Simulation summary

At the PBEsol level, cubic In2Co6CN (#225) shows a ΔH_mix relative to Co3InN (Pm-3m) and Co3InC (Pm-3m) of 9.161 meV/atom, a Poisson's ratio (Voigt–Reuss–Hill average) of 0.301, an aggregate compressional wave velocity VP of 6.300 km/s, a vt (polycrystal) of 3.361 km/s and an elastic Debye temperature θD of 504.3 K.